First-principles data

compound & symmetry & functional & remark & highest phonon wavenumber at q = 0 (without LO–TO splitting) [cm⁻¹] \\
\hline
HfSn$_{3}$S$_{4}$Se$_{4}$ & Cm, #8 & rVV10 & without LO-TO splitting & 308 \\